the second intermediate in the aqueous cleavage of the Si-P bond of SiH2(OH)-PH2 (a cluster model of phosphorus-doped silicon) by NH2O⁻ (3 further explicit waters, etchant at 1 mol/L, associative path; at this point: with the bond broken and a new group on the center) was studied in B3LYP-D4/C-PCM, where its Si–P(leaving group) distance equals 4.216 Å.